DFT-r2SCAN predicts that La2RuIr3Ga4 (P-4m2) has a calculated bandgap energy of 0.00 eV.

r2SCAN+rVV10 predicts that SrHgNpI<sub>6</sub> (P312, #149) has a calculated bandgap energy of 0.27 eV.

DFT-HSE06 predicts that chromium dichloride (P2<sub>1</sub>/c, #14) has a calculated bandgap energy of 3.53 eV.

DFT-r2SCAN gives Sc<sub>2</sub>AlGe<sub>2</sub> (C2/m, #12) a calculated bandgap energy of 0.00 eV.

DFT-r2SCAN gives KEuW<sub>2</sub>O<sub>8</sub> (C2/c, #15) a calculated bandgap energy of 0.65 eV.

DFT-HSE06 gives K<sub>4</sub>NaCuO<sub>2</sub>Se (P4/mmm, #123) a calculated bandgap energy of 2.55 eV.

r2SCAN+rVV10 predicts that PuSn<sub>2</sub>F<sub>8</sub> (C2/m, #12) has a calculated bandgap energy of 0.95 eV.

DFT-r2SCAN predicts that Sc<sub>3</sub>Ga<sub>5</sub> (Pnma, #62) has a calculated bandgap energy of 0.00 eV.

DFT-HSE06 predicts that AgInTe2 (P-4m2) has a calculated bandgap energy of 0.69 eV. In experiments on AgInTe2 (chalcopyrite, I-42d), the band gap is 0.95 eV (thermal gap at 0 K).

DFT-HSE06 gives K<sub>2</sub>HgZnBr<sub>6</sub> (R3, #146) a calculated bandgap energy of 3.23 eV.

DFT-HSE06 predicts that Ba<sub>4</sub>Mn<sub>3</sub>O<sub>10</sub> (Cmce, #64) has a calculated bandgap energy of 3.65 eV.

DFT-HSE06 predicts that cadmium diiodide (R-3m, #166) has a calculated bandgap energy of 3.25 eV. As measured, CdI2 (phase not stated) has a band gap of 3.5 eV.

DFT-HSE06 predicts that MnNbO<sub>4</sub> (P2/c, #13) has a calculated bandgap energy of 2.05 eV.

DFT-HSE06 gives Mg(OH)F (Pnma) a calculated bandgap energy of 6.89 eV.

DFT-HSE06 gives Rb<sub>3</sub>NiO<sub>2</sub> (P4<sub>1</sub>2<sub>1</sub>2, #92) a calculated bandgap energy of 2.36 eV.

r2SCAN+rVV10 predicts that K<sub>3</sub>U<sub>2</sub>PuS<sub>6</sub> (C2/m, #12) has a calculated bandgap energy of 0.00 eV.